DFT results

PtCu3 (space group P6_3/mmc, #194), (0001) surface, 10.6 Å film / HSE06 hybrid DFT / work function: 5.03 eV
Y2Pd3RhGe4 (space group C222) / r2SCAN meta-GGA / lattice constant a: 5.781 Å / lattice constant b: 5.782 Å / lattice constant c: 10.78 Å